First-principles data

Compound  System  Theory  Remark  Gallium-69 contact hyperfine constant [MHz]  ⁶⁹Ga anisotropic hyperfine parameter b (A∥ = a + 2b) [MHz]
GaN  Li atom occupying a Ga lattice site next to an Al atom occupying a Ga lattice site, charge 0, spin 1, about C1 symmetry, nucleus: Ga with 4 N at 1.93 to 1.95 Å, 1.95 Å from the atom with the most spin, the lower in isotropic coupling's size of 2 such  DD-PBE0 on HSE06 geometries  the isotropic part lacks core polarization  -47.6  -0.74
monoclinic Ga$_{2}$O$_{3}$  Se atom occupying an O lattice site, charge +1, spin 1/2, on the O site with 3 Ga at a mean 1.91 Å, about C1 symmetry, nucleus: Ga with 4 O at 1.82 to 1.88 Å, 2.99 Å from the atom with the most spin  r2SCAN on HSE06 geometries  this charge is never the stable one; the isotropic part lacks core polarization; in a test radical the isotropic part was over 25% off the all-electron value  -36.4  -0.91